Simulation summary

| compound | symmetry | method | calculated smallest direct gap [eV] |
|---|---|---|---|
| Au2GeSe3 | Cmc2_1 | M06-SX | 2.146 |